Computed values

Compound; Space group; Method; Result
AcMn2PaO8; I-4; r2SCAN+U shifted to the HSE06 gap; "long-wavelength index of refraction 2.26; electronic dielectric constant 5.09; 589 nm refractive index 2.39; zero-frequency electronic birefringence Δn(0) 0.188; birefringence at 589 nm 0.227; energy at which direct absorption first reaches 1 per micrometre 2.77 eV"
Y2Pd3CuSn4; P-4m2; r2SCAN meta-GGA; "reflectivity (450 nm) 44 %; reflectivity (550 nm) 49 %; reflectivity (633 nm) 52 %; reflectivity (650 nm) 53 %"
lithium tetrachlorogallate; P21/c; r2SCAN meta-GGA; E_form -1.61 eV/atom
Y3Ga3Al; C2/m; r2SCAN meta-GGA; "C11 140 GPa; C12 54.2 GPa; C13 35.8 GPa; C22 132 GPa; C23 45.2 GPa; C33 145 GPa"
LiTl2AgSe4; I-4; r2SCAN+rVV10; cell volume per atom 27.7 Å3/atom
Sb2S3; C2/m; r2SCAN+rVV10 shifted to the HSE06 gap; "theoretical absorption onset relative to the band gap 0.06 eV; energy at which direct absorption first reaches 10 per micrometre 2.39 eV; α_direct at λ = 589 nm 4.2 per μm; ideal solar cell efficiency η (thickness L = 0.5 μm, direct absorption) 25.7 %"
Y4Mg3Co2; P2/m; r2SCAN meta-GGA; "distance between nearest cobalt atoms 2.29 angstrom; closest Y–Co contact distance 2.74 angstrom; closest Mg–Co contact distance 3.08 angstrom; distance between nearest magnesium atoms 3.14 angstrom"
Mn5(HAsO4)2(AsO4)2·4H2O; C2/c; HSE06 hybrid DFT; theoretical minimum direct energy gap 3.76 eV